Calculated properties

Compound & Symmetry & Case & Theory & Cell volume per atom [Å3/atom] \\
\hline
Mg2ScCu & I4/mmm & - & BLYP & 20.3 \\
Cl₂Cs₂F₄Pt & #139 & +2% uniaxial strain along [001] & DFT (r2SCAN) & 23.3 \\
MgAu2SiSe4 & I-42m & - & SCAN & 24.2 \\
Cd₂PbSe₄Zn & #121 & - & DFT-PBEsol & 28.8 \\